Calculated properties

Task: estimate the rev-vdW-DF2//r2SCAN+rVV10 result for the reaction O-H* + Hf(NMe2)4 → O-Hf(NMe2)3* + HNMe2 (Hf(NMe2)4 = tetrakis(dimethylamido)hafnium) at a full inhibitor layer of butanethiol (bound by BuSH + OH* → C4H9S* + H2O; 5.2 per nm²), less one molecule per cell, on amorphous InGaZnO₄ with 6.9 OH per 100 Å² of surface (1.16 nm² of surface per supercell) (remark: not checked against measurements; a surface atom is drawn up, over an unknown barrier; an unconfirmed saddle; one patch of a glass that a learned potential made; the slab has a lower form).
Answer: transition-state energy referenced to the reactants at infinite separation 1.01 eV, E_TS − E_IS, with the adsorbed state as initial state (IS) 1.49 eV and transition-state energy difference between the inhibited and uninhibited surfaces (inhibited − uninhibited, each at its best site) 2.64 eV

Q: What does RPBE give for a lone copper atom adsorbed on the (111) plane of its own fcc crystal (Cu) (larger supercell (150 sites), unreconstructed surface) (remark: not checked against measurements)?
A: The formation energy E_f, bulk reference is 0.69 eV.

Task: estimate the HSE06 result for Si-site Zn (Zn_Si) in disilicon dinitride oxide (#36) (each chemical potential set to the energy per atom of the pure element) (remark: not checked against measurements).
Answer: ΔH_f (E_F = E_VBM + E_g/2) 4.47 eV, thermodynamically stable charge state at E_F = E_VBM + E_g/2 -2 e, ΔE_f(q = +2) with the Fermi energy at the VBM 7.19 eV, ΔE_f(q = +1) with the Fermi energy at the VBM 7.46 eV, ΔE_f(q = 0) with the Fermi energy at the VBM 7.91 eV and ΔE_f(q = -1) with the Fermi energy at the VBM 9.18 eV

Q: What does r²SCAN give for an ordered alloy with germanium at a site fraction x = 1/8 on the aluminum sublattice of aluminum nitride (#186) (WZ structure, P3m1 Al₇GeN₈ cell, charge state q = 0, (101̄0)[1̄21̄0] shear loading, other σ_ij = 0) (remark: run without spin, though a magnetic state lies lower at the highest stress)?
A: The E_strain at shear strain γ = 17.5% is 88.7 meV per atom, the E_strain at shear strain γ = 21% is 126.6 meV per atom, the E_strain at shear strain γ = 24.5% is 167.7 meV per atom and the E_strain at shear strain γ = 28% is 209.5 meV per atom.